Simulation summary

Task: estimate the MACE-MPA-0 (machine-learned potential) result for Sc$_{2}$NAs in R$\bar{3}$m, rhombohedral.
Answer: volume 15.5 Å³ per atom

Q: What does r2SCAN+rVV10 give for Ni2AuCuSn4 in P312?
A: The volume is 18.4 Å³ per atom.

Q: What does MACE-MPA-0 (machine-learned potential) give for In$_{4}$AgCu$_{2}$ in R$\bar{3}$m, rhombohedral?
A: The volume is 21.7 Å³ per atom.

Q: What does DFT (r2SCAN) give for Rb3KCa2Pb2 in Pm (+1.5% biaxial strain in the (100) plane)?
A: The volume is 53.0 Å³ per atom.